Calculated properties

| compound | case | functional | remark | ΔEB(O 1s, initial state) with respect to the pristine-film O average [eV] | initial-state chemical shift of the O 1s XPS binding energy from the same atom's defect-free value [eV] |
|---|---|---|---|---|---|
| non-crystalline InGaZnO4 | O atom (bonded to 2 In and 1 Ga; 3.50 Å from the defect) at interstitial H (charge -1; as a hydroxyl; nearest metals Ga at 2.4 Å, Ga at 2.4 Å, Zn at 2.6 Å, Zn at 3.1 Å and Zn at 3.1 Å) | DFT (r2SCAN) | not checked against measurements; a learned potential made the glass; metals trap two of the electrons, and in HSE06 such forms are almost never as stable as charge +1; includes a lasting rearrangement of the glass; without the cell's charged background, about 0.2 eV higher per unit of positive charge; with the core hole its sign may differ | -0.25 | -0.42 |